* F-passivated 2×1 Si(100) surface with each dimer atom capped by a single F, one impact of a neutral 25 eV Xe atom, polar angle 0°, aim 0.1 Å from highest Si, trajectory clearing F at 1.5 Å above the top by 0.59 Å and Si at the top by 0.10 Å, T_slab = 0 K, depth origin at the host's highest atom, positive downward: r²SCAN molecular dynamics (remark: one trajectory, not a mean) projectile kinetic energy E_k at time 60.7 fs 12.06 eV, projectile kinetic energy E_k at time 76.7 fs 8.87 eV, projectile kinetic energy E_k at time 131.9 fs 1.30 eV, projectile kinetic energy E_k at time 257.3 fs 0.18 eV, projectile kinetic energy E_k at time 374.3 fs 2.38 eV, projectile kinetic energy E_k at time 440.3 fs 2.47 eV
* SiO2(101) (α-cristobalite) with single silanols at 4.9 nm⁻², one impact of a neutral 25 eV Ar atom, incident along the normal, aimed at a point 0.1 Å from the highest Si atom, on a line that passes 0.87 Å from O at the top and 1.68 Å from H 0.1 Å above the top, slab at 0 K, depths below the host's highest atom, negative above it: r²SCAN molecular dynamics (remark: the total energy wasn't well conserved; one trajectory, not a mean) projectile kinetic energy E_k at time 60.8 fs 1.65 eV, projectile kinetic energy E_k at time 100.4 fs 2.23 eV, projectile kinetic energy E_k at time 139.4 fs 2.21 eV, projectile kinetic energy E_k at time 178.4 fs 2.23 eV, projectile kinetic energy E_k at time 217 fs 2.26 eV
* ML WSe2, one impact of a neutral 35 eV Ar atom, normal impact, line of incidence missing the top Se by 0.51 Å and the W 1.7 Å below the top by 1.48 Å, substrate at 0 K, z measured downward from the highest host atom, z < 0 above: r²SCAN molecular dynamics (remark: one trajectory, not a mean) projectile kinetic energy E_k at time 1 fs 35.01 eV, projectile kinetic energy E_k at time 6 fs 34.92 eV, projectile kinetic energy E_k at time 11 fs 34.05 eV, projectile kinetic energy E_k at time 16.2 fs 29.03 eV, projectile kinetic energy E_k at time 23.9 fs 6.49 eV, projectile kinetic energy E_k at time 34.7 fs 8.36 eV
* freestanding monolayer h-BN, one impact of a neutral 35 eV Ar atom, perpendicular incidence, target point 0.1 Å from the highest B, line 0.10 Å from the top B atom and 1.38 Å from the top N atom, substrate at 0 K, depth zero at the host's highest atom and negative above it: r²SCAN molecular dynamics (remark: one trajectory, not a mean) projectile kinetic energy E_k at time 1 fs 35.03 eV, projectile kinetic energy E_k at time 6 fs 34.89 eV, projectile kinetic energy E_k at time 11 fs 33.53 eV, projectile kinetic energy E_k at time 16.3 fs 26.80 eV, projectile kinetic energy E_k at time 21.1 fs 10.71 eV, projectile kinetic energy E_k at time 24.5 fs 3.60 eV
* bare Cu(111) surface, one impact of a neutral 50 eV Ar atom, θ_i = 30° from the normal, impact parameters b_1 = 0.53 Å and b_2 = 1.92 Å (both top-layer Cu), T_s = 0 K, depth = 0 at the topmost host atom, negative above: r²SCAN molecular dynamics (remark: one trajectory, not a mean) projectile kinetic energy E_k at time 0.8 fs 50.02 eV, projectile kinetic energy E_k at time 5 fs 49.97 eV, projectile kinetic energy E_k at time 9.2 fs 49.81 eV, projectile kinetic energy E_k at time 13.4 fs 49.22 eV, projectile kinetic energy E_k at time 17.6 fs 47.27 eV, projectile kinetic energy E_k at time 22.1 fs 35.36 eV
* Si0.5Ge0.5(100)-2×1 passivated with one chlorine atom per dimer atom, one impact of a neutral 25 eV Xe atom, θ_i = 0°, b = 0.53 Å from Cl at +2.0 Å and 1.22 Å from Ge at 0 Å relative to the top, T_slab = 0 K, depth positive below the host's top atom and negative above: r²SCAN molecular dynamics (remark: one trajectory, not a mean) projectile kinetic energy E_k at time 97.4 fs 3.01 eV, projectile kinetic energy E_k at time 255.9 fs 0.43 eV, projectile kinetic energy E_k at time 423.9 fs 0.83 eV, projectile kinetic energy E_k at time 546.9 fs 1.76 eV, projectile kinetic energy E_k at time 693.9 fs 2.00 eV
* bare W(100), one impact of a neutral 15 eV He atom, incident along the normal, on a line that passes 1.18 Å from W at the top and 1.37 Å from W 1.5 Å below the top, slab at 0 K, depths below the host's highest atom, negative above it: r²SCAN molecular dynamics (remark: one trajectory, not a mean) projectile kinetic energy E_k at time 436.4 fs 0.08 eV
* GaN(0001) partially Cl-terminated, 3 Cl to every 4 top-layer Ga, one impact of a neutral 25 eV Ar atom, along the surface normal, aiming point 0.1 Å from the uppermost Ga atom, trajectory missing Cl 1.8 Å above the top by 1.78 Å and Cl 1.8 Å above the top by 1.85 Å, 0 K slab, depth d > 0 below the host's highest atom, d < 0 above it: r²SCAN molecular dynamics (remark: the total energy wasn't well conserved; one trajectory, not a mean) projectile kinetic energy E_k at time 1.2 fs 25.03 eV, projectile kinetic energy E_k at time 7.1 fs 24.93 eV, projectile kinetic energy E_k at time 13 fs 24.09 eV, projectile kinetic energy E_k at time 19.2 fs 20.85 eV, projectile kinetic energy E_k at time 26.1 fs 15.09 eV, projectile kinetic energy E_k at time 34.1 fs 11.65 eV